DFT results

We ran transition-state theory on rev-vdW-DF2//r²SCAN+rVV10 (no better than guessing on published processes) on the initial uptake of MoCl5 after the inhibitor butanal (100 Pa; a layer with a one-molecule gap in each cell wherever it stays) on bare Mo(110) versus methylated amorphous SiO2 (a model of SiOCH), with 2.8 Si-CH3 and 1.4 OH per nm² (precursor at 10 Pa) (remark: this method missed its lab check on sticking probabilities; first steps on ideal surfaces, not a film's selectivity; one patch of a glass that a learned potential made; the limits are for a further step that takes 1 s or no time; the slab may have a lower form; this approach missed its lab check on selectivity; uptake on Mo(110) is rough) and found that its lower limit of log_10[R_uptake(Mo(110))/R_uptake(SiOCH)] at 250 °C is -1.5, its lower limit of log_10[R_uptake(Mo(110))/R_uptake(SiOCH)] at 400 °C is -1.1, its lower limit of log_10[R_uptake(Mo(110))/R_uptake(SiOCH)] at 550 °C is -2.0, its orders of magnitude by which uptake on Mo(110) is faster than on SiOCH at 250 °C, upper limit is 4.2, its orders of magnitude by which uptake on Mo(110) is faster than on SiOCH at 400 °C, upper limit is 4.3 and its orders of magnitude by which uptake on Mo(110) is faster than on SiOCH at 550 °C, upper limit is 4.2.